DFT results

formula, space group, case, method, remark, result
TS2 for cleavage of the Si–N bond of the SiCN model cluster Si(NH2)3-N(CH3)SiH3 by HF in water, -, "3 further explicit waters, etchant at 1 mol/L, associative path; at this point: H transfer", ωB97M-V/SMD//B3LYP-D4, -, Wiberg bond index of the Si–N bond to the leaving group 0.55; IAO charge on the central Si atom 1.76 e; IAO charge on the leaving N -0.87 e
amorphous InGaZnO4, -, "O atom (bonded to 1 In, 1 Ga and 2 Zn at 1.85 to 2.24 Å), defect-free, quenched sample 2", r²SCAN, "such values missed their lab check; a learned potential made the glass; the sign means little, as η is near 1", ¹⁷O quadrupole coupling C_Q (eQV_zz/h) -2.71 MHz; quadrupole asymmetry parameter η 0.91
the reaction CH3CHCH* → CH2CHCH* + H* on Si-terminated tetragonal WSi2(112), -, -, rev-vdW-DF2, not checked against measurements, energy of reaction with all species adsorbed separately -0.39 eV
"V_O near the a-SiO2/a-InGaZnO4 interface, model 2", -, "0.5 Å into the amorphous InGaZnO4 from interface 2, total charge 0, reaction: among the atoms of the O vacancy + H2, a step that breaks In-Si, Zn-O and H-H and forms In-O, In-O, In-O, In-H, Zn-O, Zn-O and Si-H", r²SCAN+rVV10, one path at one site in one model; a more direct path may be much lower; not checked against measurements, ETS relative to neutral site + H2(g) 1.41 eV
CsCl-type OsAl(110) under a thin melt-quenched Al2O3 layer, -, "layer of 49 atoms per nm², mean of 2 samples, 102 Å² surface cell", LAK + Boltzmann transport, the same calculation in r2SCAN missed its lab check on pure metals; a learned potential made the layer; the bare face reconstructs in this cell, "drift-momentum loss fraction 1 − p on electron scattering (specular = 0) 0.744; Δρ·d per surface, thick-film limit, averaged over current directions 8.24 μΩ cm nm; excess resistivity × film thickness per surface, thick-film limit, for current flow along [001] 4.65 μΩ cm nm; excess resistivity × film thickness per surface, thick-film limit, for current flow along [1-10] 11.83 μΩ cm nm"
"bare CoSi2(111), ending in a Si-Co-Si trilayer", -, "surface Si atom (bonded to 3 Co and 2 Si, and to O of the adsorbate; 0.2 Å below the adsorbate-free surface's top heavy atom) beside intact adsorbed CF3COOH, coverage 0.91 per nm²", r²SCAN ΔSCF on r²SCAN+rVV10 geometries, "its lab check passed, but had no case like this; at best metastable, as a reacted form is lower", silicon 2p3/2 electron binding energy below the Fermi level after calibration against a single experimental peak 99.76 eV; XPS chemical shift of Si 2p3/2 from the substrate component 0.37 eV; initial-state term of ΔEB(Si 2p3/2) relative to the substrate line 0.33 eV; relaxation contribution to the Si 2p3/2 chemical shift with respect to the substrate peak 0.04 eV
AlB2-type HfB2, P6/mmm, r2SCAN structure, HSE06 + Boltzmann transport with a constant mean free path, not checked against measurements, "three-axis-averaged transverse orbital Δρ/ρ(0) at Bℓ = 100 T nm (ℓ the mean free path) 1.7 %; three-axis-averaged transverse orbital Δρ/ρ(0) at Bℓ = 1000 T nm (ℓ the mean free path) 72 %; relative resistivity change from orbital motion in a longitudinal magnetic field, averaged over three axes at Bℓ = 100 T nm 1.4 %; relative resistivity change from orbital motion in a longitudinal magnetic field, averaged over three axes at Bℓ = 1000 T nm 42 %"
SiO2 in non-crystalline form, -, "one H2 molecule, passing through a ring of 9 Si and 9 O at one periodic cell's bottleneck, centred 2.6 Å from the nearest atom of the undisturbed structure, closest contact 2.39 Å between H of the gas and O of the glass", r²SCAN+rVV10, "a learned potential made the glass; one of the path's saddles is unconfirmed, so the barrier may be too low", "jump length across the barrier 3.9 Å; largest shift in position of a glass atom from before to after the hop 0.0 Å; migration energy Em for that individual jump from its shallower side, computed with coarser settings 0.06 eV; energy barrier for that single jump from its lower-energy side at coarser settings 0.11 eV"
clean Co(0001), -, "reaction C2H3O2* → CH3* + CO2 at a full inhibitor layer of acetic acid (bound by AcOH → C2H3O2* + ½ H2; 6.8 per nm²), lateral cell area: 1.47 nm²", transition-state theory on r²SCAN+rVV10, this method missed its lab check on layers' densities and losses; other bonds change too; with estimated vibrations, "Arrhenius activation energy Ea,f of the forward step, T = 250 °C 2.32 eV; log10 of the forward pre-exponential factor (in s⁻¹) at 250 °C 13.2; decadic logarithm of the rate constant for the forward step in s⁻¹ at 250 °C -9.1; base-10 logarithm of the reverse rate coefficient in s⁻¹ at 250 °C 4.1"
β-Ga2O3:F (C2/m) with [F] = 1.6×10²¹ cm⁻³ (2.78% of the O sites), -, "neutral dopant in a periodic supercell, site coordinated by 3 Ga (1 tetrahedral), undoped r2SCAN lattice parameters, Cs site symmetry, without SOC", LAK on r²SCAN geometries, "the same calculation in HSE06 missed its lab check; another form is close in energy, and other methods may prefer it", "optical effective mass along a of the undoped host in the rigid-band approximation at the same electron concentration 0.498 m0; electron optical effective mass along b from the rigid bands of the pristine host at equal carrier density 0.478 m0; optical (conductivity) effective mass of electrons in the c* direction (undoped host, RBA, same carrier density) 0.475 m0"
unsupported (001) nanosheet comprising 6 cationic layers of orthorhombic Pca21-Hf0.5Zr0.5O2, -, "polar axis along c, alternating Hf and Zr planes, 1 NH2⁻ adsorbed on the positive surface and 1 H⁺ on the negative surface per 26 Å² cell", r²SCAN+rVV10, not checked against measurements; sensitive to the arrangement of H, vacuum level of the positively polarized surface relative to the negatively polarized surface -1.24 eV
unpassivated silicon (100) in the p(2×2) tilted-dimer structure, -, "C atom (bonded to 2 H and C, and to Si of the surface; one of 2 alike) of intact adsorbed C2H4, θ = 0.85 nm⁻²", r²SCAN ΔSCF on r²SCAN+rVV10 geometries, -, carbon 1s ionisation energy referred to the adsorbate-free surface's vacuum level after calibration against a single measured line 288.86 eV
the aqueous cleavage of the Al-O bond of Al(OH)2(H2O)-OSi(OH)3 (a cluster model of a silicate of Al) by H2PO4⁻, -, "3 further explicit waters, etchant at 1 mol/L, a path on which the metal first binds the new group", ωB97M-V/C-PCM//B3LYP-D4, "this method missed its lab check; in ωB97M-V/SMD it lies below a neighboring minimum, so is no barrier from that side; includes the metal's uptake of water; the metal may hold too few waters; forms with a further bridge, which can be much lower, were left out", "G_rel of the 2nd TS (H transfer, 25 °C, reference: reactants at infinite separation) -36.5 kJ/mol"
4H-SiC(000-1) with bilayer-height steps and H termination away from the reaction site, -, "reaction SiHCl(g) → SiHCl* (addition to dangling bonds; the Si atom bridges the two sites) at two neighbouring atoms of a step's edge (bare Si and bare Si), 2.62 nm² slab cell", HSE06-D3(BJ)//r²SCAN+rVV10, not checked against measurements; a structure isn't fully relaxed; its electronic state is in doubt; one of the step's bonds has already formed, reactant adsorption energy (negative if bound) -3.72 eV
"SiH2(NEt2)2 adsorbed on hydroxylated α-Al2O3(0001), with 15.3 bridging OH per nm²", -, molecularly adsorbed at 0.73 per nm², r²SCAN+rVV10, -, net atoms-in-molecules (Bader) charge on the adsorbate 0.00 e; adsorption-induced vacuum level shift 0.31 eV
the 180° domain wall on (21-30) in wurtzite Al0.667Y0.333N, -, "an IDB* with a kink every 2½ cells, whose step moves those kinks, one random arrangement of 216 sites", r²SCAN+rVV10, not checked against measurements, EDW 219 mJ/m²